Task: estimate the LAK on r²SCAN geometries result for an H atom (neighbours In at 1.86 Å (which has 6 O), In at 2.11 Å (3 O); nearest O at 2.47 and 2.62 Å) at an O vacancy with one H 2.6 Å away (charge -1; as H on metal; the missing O was bonded to 2 In and 1 Ga; the metals nearest to the vacant site are In at 1.4 Å, In at 1.9 Å, Ga at 2.2 Å, In at 3.4 Å and In at 3.4 Å) in non-crystalline In-Ga oxide of metal composition In:Ga = 2:1 (remark: such values missed their lab check, which had only other elements; a learned potential made the glass; metals trap two of the electrons, and in HSE06 such forms are almost never as stable as charge +1).
Answer: ²H C_Q 0.042 MHz and η (EFG) 0.19

Task: estimate the r²SCAN+rVV10 result for the reaction Si-C + HCl → Si-Cl + H-C of one molecule with one Si-C bond in Si40O40N18C10H14 model of amorphous SiOCN with 11 at.% hydrogen (lowest found in a search over such bonds) (remark: barely checked against measurements; the glass is a bond-switching model; probably about 0.2 eV too low, to judge by coupled cluster on molecules; includes a lasting rearrangement of the glass; a higher saddle may lie on the way).
Answer: transition state energy E_TS (referenced to the free gas and pristine glass) 0.71 eV

Q: What does DFT (r2SCAN) give for an O atom (of a hydroxyl; neighbours In at 2.10 Å (which has 6 O), In at 2.27 Å (6 O), In at 2.48 Å (7 O); H at 0.973 Å; 0.97 Å from the defect) at interstitial H (charge +1; as a hydroxyl; nearest metals In at 2.4 Å, In at 2.4 Å, In at 2.5 Å, In at 2.7 Å and In at 3.5 Å) in amorphous In2O3 (remark: not checked against measurements; a learned potential made the glass; the structure isn't a minimum in HSE06; without the cell's charged background, about 0.2 eV higher per unit of positive charge; with the core hole its sign may differ)?
A: The initial-state chemical shift of the O 1s binding energy from its mean in the defect-free film is 1.14 eV and the initial-state O 1s core-level binding energy shift relative to the same atom in the defect-free structure is 1.56 eV.

Q: What does hybrid DFT (HSE06) give for Mn substituting for Ga complexed with As substituting for N in GaN (charge +2, spin 1, about C3v symmetry, nucleus: Ga with 4 N at 1.91 to 2.01 Å, 2.91 Å from the atom with the most spin, mean of 3 alike) (remark: the isotropic part lacks core polarization)?
A: The smallest-magnitude principal value of the ⁶⁹Ga hyperfine tensor is 27.8 MHz, the gallium-69 hyperfine parameter along the principal axis of second-strongest coupling is 28.5 MHz and the ⁶⁹Ga principal hyperfine coupling constant (largest in magnitude) is 34.9 MHz.

Q: What does HISS give for an N vacancy near the interface of Si3N4 on Si(111) (2.4 Å into the amorphous Si3N4 from interface 1, at a site bonded to 3 Si) (remark: one site in one model; one charge is only metastable; the same calculation in HSE06 missed its lab check)?
A: The +1/0 trap level above the silicon valence band edge is 2.89 eV.

Q: What does DFT (r2SCAN) give for an O atom (bonded to 1 Ga and 2 Zn; 3.78 Å from the defect) at two interstitial H from a split H2 (charge 0; as one H on metal and a hydroxyl; the metals nearest to either H are Zn at 1.6 Å, Ga at 2.4 Å, Zn at 2.5 Å, Ga at 2.6 Å and Zn at 2.7 Å) in low-density amorphous InGaZnO4 (5.53 g/cm³) (remark: not checked against measurements; a learned potential made the glass; with the core hole its sign may differ)?
A: The initial-state chemical shift of the O 1s binding energy from its mean in the defect-free film is 0.01 eV and the initial-state O 1s core-level binding energy shift relative to the same atom in the defect-free structure is 0.11 eV.

Task: estimate the r²SCAN + Landauer transport result for copper substituting for Sc at the Σ3 (112)[1-10] symmetric tilt grain boundary in L1₂ Al3Sc (0.61 solute atoms per nm²) (remark: this method missed its lab check on pure metals' clean boundaries; may not be converged).
Answer: segregation-induced change in GB specific resistance 0.030 fΩ m², specific resistance (resistance × area) 1.81 fΩ m², electron reflection coefficient R (mean) 50.4 % and area-normalized Landauer conductance 0.2788 ×10¹⁵ S/m²

Q: What does DFT (r2SCAN) give for the P–vacancy pair (E center) in Ge (at the measured lattice, charge -3, C3v symmetry, local vibrational mode: the only one, 2-fold degenerate)?
A: The mode kinetic energy fraction on the defect P is 0.72, the fraction of the mode's kinetic energy on a Ge atom 2.39 Å from the defect's P atom (largest fraction among 3 such atoms) is 0.08, the 2nd largest fractional contribution to the mode kinetic energy among the 3 Ge neighbours 2.39 Å away from the P of the defect is 0.08 and the kinetic energy fraction of the mode localised on the 3rd largest contributor of the 3 Ge neighbours at 2.39 Å from the defect P is 0.08.

Q: What does DFT (r2SCAN) give for an O atom (bonded to 2 In and 2 Zn; 3.71 Å from the defect) at interstitial H (charge +1; as a hydroxyl; nearest metals Ga at 2.4 Å, Ga at 2.8 Å, Ga at 2.8 Å, Zn at 2.8 Å and Ga at 2.9 Å) in amorphous In-Ga-Zn-O (In:Ga:Zn = 1:2:1) (remark: not checked against measurements; a learned potential made the glass; includes a lasting rearrangement of the glass; without the cell's charged background, about 0.2 eV higher per unit of positive charge; with the core hole its sign may differ)?
A: The initial-state chemical shift of the O 1s binding energy from its mean in the defect-free film is -0.20 eV and the initial-state O 1s core-level binding energy shift relative to the same atom in the defect-free structure is -0.01 eV.

Task: estimate the r²SCAN+rVV10 result for the band of the O-H stretch of hydrogen-bonded OH bonded to Si (one mode per cell) at the reacting site after the step O-H* + SiMe3(NMe2) → O-SiMe3* + HNMe2 on OH/NH-terminated β-Si3N4(0001) (6.0 OH nm⁻², 6.0 NH nm⁻²) (1.5 nm² cell) (remark: the product may have lower forms).
Answer: d_avg of the bonds involved in the stretching mode 0.975 Å, Cartesian interatomic force constant along the bond 42.2 eV/Å² and H-bond contact distance between H and N 1.94 Å

Task: estimate the r²SCAN+rVV10//rev-vdW-DF2 result for the reaction Ru(chd)(CO)3* + O* → Ru(cyclo[CH2CHCHCHCHCH])(CO)3* + OH* on Ru(10-11) (chd: 1,3-cyclohexadiene) (remark: this method puts whole depositions too far uphill; an adsorbate's ring lies on the surface, and has nearly left its metal).
Answer: ΔE_rxn (species adsorbed separately) -0.30 eV

Task: estimate the CCSD(T) with measured sublimation enthalpies and rev-vdW-DF2's formation energy of the solid result for the reaction Cu(hfac)(vtms)(g) + [AlI3]2(g) + 2 H2(g) → CuAl(s) + Al(hfac)I2(g) + vtms(g) + 4 HI(g) (hfac: hexafluoroacetylacetonate, vtms: vinyltrimethylsilane, SiC5H12).
Answer: enthalpy of reaction at 298 K 2.78 eV

Q: What does DFT (PBEsol) give for tetragonal (P42/nmc) HfO2:Pr with Pr at a cation-site fraction of 18.8% and compensating V_O at an O-site fraction of 4.69% (stress-free, one quasi-random Hf26Pr6O61 cell) (remark: not checked against measurements; the tetragonal cell is distorted, and is tetragonal only on average; nearer to cubic than to tetragonal)?
A: The shortest pseudocubic lattice parameter is 5.147 Å, the intermediate pseudocubic lattice constant is 5.158 Å and the pseudocubic long-axis length is 5.179 Å.

Q: What does DFT (r2SCAN) give for an O atom (bonded to 1 In and 3 Zn; 3.20 Å from the defect) at interstitial H (charge +1; as a hydroxyl; nearest metals Zn at 2.5 Å, Zn at 2.5 Å, Zn at 2.5 Å, In at 2.7 Å and In at 2.8 Å) in non-crystalline In-Zn oxide of metal composition In:Zn = 1:1 (remark: such values missed their lab check; a learned potential made the glass; includes a lasting rearrangement of the glass)?
A: The ¹⁷O NMR quadrupolar coupling parameter C_Q is -1.13 MHz and the η (EFG) is 0.88.

Task: estimate the rev-vdW-DF2//r²SCAN+rVV10 result for the reaction GaCl3(g) → GaCl2* + Cl* (dissociative adsorption; GaCl2 goes to the As atom and Cl to the In atom) at a threefold atom at the trench's edge and the dimer atom that it bears (bare In and bare As) on clean InAs(001) with the β2(2×4) reconstruction (2.96 nm² cell) (remark: r2SCAN+rVV10 missed its lab check on barriers; a lower path may exist).
Answer: activation energy from the adsorbed state 0.61 eV, energy of the transition state above the separated reactants -0.88 eV and reverse reaction barrier 0.04 eV

Q: What does RPBE on r²SCAN+rVV10 geometries give for WZ ZnO(0001) between N-terminated WN(0001) plates with no voltage across them (8 cation planes thick, NiAs-type WN strained to fit the film, abrupt single-domain model) (remark: the same calculation in r2SCAN+rVV10 missed its lab check; an electrode reconstructed; a band edge is near the Fermi level in r2SCAN+rVV10, so carriers may spill into the film; includes any change in the interface's bonding)?
A: The Δφ_Bn on switching P from pointing toward the electrode to pointing away from it is -0.28 eV.